Computed values

With HSE06 hybrid DFT, we obtain for the complex formed by Al-site Li and Al-site Zn (Li_Al–Zn_Al) in aluminum nitride (charge -1, spin 1, about Cs symmetry, nucleus: N with 2 Al at 1.86 Å, 1 Zn at 1.98 Å and 1 Li at 2.15 Å, 3.49 Å from the atom with the most spin) an integrated p spin density inside the atomic PAW sphere of 0.490 electrons.